When GeBr4 adsorbed on α-cristobalite SiO2(101) with 4.9 single silanols per nm² (coverage 0.61 per nm², intact) is calculated with ωB97M-V//r2SCAN+rVV10 (remark: the same calculation in r2SCAN+rVV10 missed its lab check), the energy of adsorption, negative when adsorption is favorable is -0.55 eV. We ran ωB97X-D3(BJ) on gaseous GeH(OMe) (name: hydrido(methoxo)germanium) and found that its Ge–H interatomic distance (central atom to ligand) is 1.611 angstrom, its germanium–oxygen distance is 1.772 angstrom and its H–Ge–O angle is 96 deg. We ran PBE0-D3(BJ)//ωB97X-D3(BJ) on the gas-phase dissociative ionization e⁻ + GeMe4 → GeMe3 + CH3⁺ + 2 e⁻ (remark: not checked against measurements) and found that its thermochemical threshold at 0 K is 13.34 eV. We ran DFT-LDA on polar Pca2₁ Hf<sub>0.5</sub>Zr<sub>0.5</sub>O<sub>2</sub> containing Sb on 12.5% of cation sites together with compensating O-site vacancies on 3.12% of O sites (zero stress, one Hf<sub>14</sub>Zr<sub>14</sub>Sb<sub>4</sub>O<sub>62</sub> special quasirandom structure (SQS)) (remark: not checked against measurements) and found that its unit-cell edge length a is 5.257 angstrom, its unit-cell dimension along the b axis is 5.030 angstrom and its c-axis lattice constant is 5.046 angstrom. We ran ωB97M-V//r2SCAN+rVV10 on the reaction O-H* + PCl3 → O-PCl2* + HCl on amorphous Si<sub>2</sub>N<sub>2</sub>O substrate exposing 1.7 NH<sub>2</sub>, 3.4 OH and 3.4 NH sites per square nanometer (cell footprint 1.18 nm²) (remark: not checked against measurements; its edge-sharing tetrahedra may be unusually reactive; one patch of a glass that a learned potential made; the slab has a lower form) and found that its reaction energy from the separated reactants to the separated products is -0.46 eV and its ΔE<sub>rxn</sub> (separated reactants → separated products, surface annealed) is -0.57 eV. We ran DD-PBE0 on O_i defect in amorphous In-Ga-Zn oxide, cation ratio In:Ga:Zn = 1:3:2 (at a site where it rests at charge 0 as a peroxide ion, with O bonded to Ga at 1.87 Å, Zn at 2.13 Å, In at 2.46 Å, and O bonded to In at 2.18 Å, In at 2.26 Å) (remark: a learned potential made the glass; not checked against measurements, and a related check on crystals missed; one site in one model) and found that its (0/2-) thermodynamic transition level below the conduction band edge is 1.68 eV and its (0/2-) thermodynamic transition level above the valence band edge is 2.30 eV. When an interstitial carbon atom in c-Si (charge +1, C2v symmetry, local vibrational mode: the 2nd highest of 2) is calculated with r2SCAN meta-GGA, the harmonic frequency is 856 cm⁻¹, the vibrational wavenumber in the harmonic approximation using a cell with 64 sites is 864 cm⁻¹ and the harmonic LVM frequency (defect carbon as ¹³C instead of ¹²C) is 829 cm⁻¹. We ran RPBE//rev-vdW-DF2 on the reaction TiCl* + H* → Ti* + HCl* on Al-terminated γ-TiAl(110) (remark: the top lies below the separated reactants or products) and found that its activation energy relative to the separately adsorbed reactants is 2.37 eV. When an O atom (bonded to 1 In, 2 Ga and 1 Zn; 3.49 Å from the defect) at an O vacancy holding one H (charge +1; as H on metal; the missing O was bonded to 1 Ga and 2 Zn; nearest metals Ga at 1.6 Å, Zn at 2.0 Å, Zn at 2.1 Å, Zn at 3.4 Å and Ga at 3.6 Å) in amorphous InGaZnO4 of low density (5.24 g/cm³) is calculated with r2SCAN meta-GGA (remark: not checked against measurements; a learned potential made the glass; without the cell's charged background, about 0.2 eV higher per unit of positive charge; with the core hole its sign may differ), the initial-state O 1s core-level binding energy shift relative to the O average in the defect-free film is -0.11 eV and the O 1s binding energy shift in the initial-state approximation, relative to the same atom without the defect is 0.04 eV. When the O-site N dopant in amorphous InGaZnO (In/Ga/Zn = 4/1/1) (O site, d(In–O) = 2.04, 2.09, 2.12 Å in the defect-free cell) is calculated with HISS (remark: a learned potential made the glass; not checked against measurements, and a related check on crystals missed; a single hole may be bound too weakly; one site in one model), the effective U of the defect is 1.13 eV. We ran r2SCAN ΔSCF on r2SCAN+rVV10 geometries on a Zn atom (in C2H5Zn; bonded to C, and to 2 N of the surface) of the adsorbed product of the step N-H* + ZnEt2 → N-ZnEt* + C2H6 on β-Si<sub>3</sub>N<sub>4</sub>(0001) surface with 6.0 NH<sub>2</sub> and 6.0 NH groups per nm² (0.67 nm⁻² coverage) (remark: not checked against measurements; the product may have lower forms) and found that its core-level Zn 2p3/2 binding-energy shift (relative to Zn bonded to 2 C in gaseous ZnEt2) is -3.06 eV, its initial-state part of the Zn 2p3/2 shift (relative to Zn bonded to 2 C in gaseous ZnEt2) is -1.82 eV and its final-state (screening) part of the Zn 2p3/2 shift (relative to Zn bonded to 2 C in gaseous ZnEt2) is -1.24 eV. When an O atom (bonded to 3 In and 1 Zn; 3.03 Å from the defect) at an O vacancy holding two H (charge 0; as two H on metals; the missing O was bonded to 1 In and 3 Zn; nearest metals Zn at 1.9 Å, Zn at 2.1 Å, Zn at 2.2 Å, In at 2.3 Å and Zn at 3.0 Å) in amorphous In-Zn oxide (In:Zn = 1:3) is calculated with r2SCAN meta-GGA (remark: not checked against measurements; a learned potential made the glass; with the core hole its sign may differ), the initial-state O 1s core-level binding energy shift relative to the O average in the defect-free film is -0.29 eV and the O 1s binding energy shift in the initial-state approximation, relative to the same atom without the defect is 0.07 eV.